Computed values

| Crystal | Space group | Method | Result |
|---|---|---|---|
| SnKBr₂F | P2₁/m | r²SCAN+rVV10 shifted to the HSE06 gap | refractive index extrapolated to infinite wavelength 2.03; electronic contribution to the dielectric constant 4.14; refractive index at 589 nm 2.13; long-wavelength refractive-index anisotropy 0.310; birefringence at a wavelength of 589 nm 0.377; reciprocal dispersive power 15 |
| PrRbSe₂ | R3̄m | r²SCAN+rVV10 shifted to the HSE06 gap | refractive index extrapolated to infinite wavelength 2.27; electronic contribution to the dielectric constant 5.15; refractive index at 589 nm 2.43; long-wavelength refractive-index anisotropy 0.123; birefringence at a wavelength of 589 nm 0.172; reciprocal dispersive power 9.8 |
| Pu₃KCs₂O₁₂ | R3̄m | r²SCAN shifted to the HSE06 gap | refractive index extrapolated to infinite wavelength 2.14; electronic contribution to the dielectric constant 4.60; refractive index at 589 nm 2.32; long-wavelength refractive-index anisotropy 0.185; birefringence at a wavelength of 589 nm 0.356; absorption threshold for vertical transitions at α = 1 μm⁻¹ 2.90 eV |
| Ir₂S₃ | R3̄c | r²SCAN shifted to the HSE06 gap | refractive index extrapolated to infinite wavelength 3.72; electronic contribution to the dielectric constant 13.8; refractive index at 589 nm 4.54; long-wavelength refractive-index anisotropy 0.035; birefringence at a wavelength of 589 nm 0.148; absorption threshold for vertical transitions at α = 1 μm⁻¹ 2.20 eV |